Calculations on an F atom (bonded to 5 Mg of the surface) of the adsorbed product of the step WF6 → WF5* + F* on clean MgO(100) surface (coverage 0.71 per nm²) with r²SCAN+rVV10 (remark: the product may have lower forms) yield a shortest F–Mg bond length to the surface of 2.11 angstrom, a longest F–Mg(surf) bond length of 2.32 angstrom and a z coordinate relative to the highest non-hydrogen atom of the slab without adsorbate of -0.1 angstrom.